First-principles data

NaH6TeO6F (space group R3) (-2.4% [0001] uniaxial strain, lateral dimensions fixed) was studied in DFT-PBE, where its electron effective mass m* equals 0.74 mₑ. A sheet of SiP (+1% biaxial strain in its plane) was studied in LAK, where its electron effective mass m* equals 0.29 mₑ. Within PBE+D3, orthorhombic ZnGeN2 (space group Pna21) (+2% biaxial strain in the (001) plane) is found to have an electron effective mass m* of 0.16 mₑ. Within PBE+D3(BJ), LaInTe3 (space group P3m1) is found to have an electron effective mass m* of 0.39 mₑ.